First-principles data

Within r2SCAN+rVV10, initially bare tetragonal SrTiO3(001), SrO-ended, after replacing 2.5 O per nm² by 2 Cl each (1.21 nm² cell) (remark: a rebuilt layer, which a real surface needn't reach; from a provisional projection) is found to have a mean Cl-Ti ICOHP (added Cl bonded to 4 Sr and 1 Ti) of -1.12 eV, a mean Cl-Ti bond order ICOBI (added Cl bonded to 4 Sr and 1 Ti) of 0.17, a mean Cl-Sr ICOHP (added Cl bonded to 4 Sr and 1 Ti) of -0.67 eV and a mean Cl-Sr bond order ICOBI (added Cl bonded to 4 Sr and 1 Ti) of 0.09.